DFT results

1. SrNb4O6 (P4/mmm), aluminum at an interstitial site: PBEsol change in total magnetic moment of the cell on adding one Al atom 0.00 Bohr magnetons